DFT results

TASK gives N on O's site near the interface of amorphous SiO2 on amorphous InGaZnO4 (model 2) (within non-crystalline InGaZnO4, 1.5 Å from interface no. 1) (remark: one site in one model; the glass itself may hold the carrier; an unsure charge correction; the same calculation in HSE06 missed its lab check) a +3/+1 CTL referenced to the VBM of amorphous InGaZnO4 of 0.38 eV.